r²SCAN gives interstitial P in B-Nb2O5 (C2/c) (remark: this charge state isn't settled) a distance from the P atom to its nearest neighbour, O (charge +5) of 1.66 Å, a distance from the P atom to its nearest neighbour, O (charge +4) of 1.67 Å, a distance from the P atom to its nearest neighbour, O (charge +2) of 1.56 Å and a distance from the P atom to its nearest neighbour, O (charge -1) of 1.76 Å.